First-principles data

amorphous InGaZnO4 of low density (5.53 g/cm³) by HSE06 (remark: a learned potential made the glass) => share of the highest filled state on In 1 %, share of the highest filled state on Ga 2 %, share of the highest filled state on Zn 14 %, share of the highest filled state on O 83 %
a-InGaZnO_x (In:Ga:Zn = 2:2:1) by HSE06 (remark: a learned potential made the glass) => share of the highest filled state on In 2 %, share of the highest filled state on Ga 1 %, share of the highest filled state on Zn 10 %, share of the highest filled state on O 86 %
amorphous In-Sn-Zn oxide (In:Sn:Zn = 4:1:1) by HSE06 (remark: a learned potential made the glass; not checked against measurements) => share of the highest filled state on In 4 %, share of the highest filled state on Sn 0 %, share of the highest filled state on Zn 9 %, share of the highest filled state on O 87 %
amorphous In_9Sn_1O_x by HSE06 (remark: a learned potential made the glass; not checked against measurements) => share of the highest filled state on In 5 %, share of the highest filled state on Sn 0 %, share of the highest filled state on O 94 %
a-InGaZnO_x (In:Ga:Zn = 3:1:1) by HSE06 (remark: a learned potential made the glass) => share of the highest filled state on In 3 %, share of the highest filled state on Ga 1 %, share of the highest filled state on Zn 10 %, share of the highest filled state on O 87 %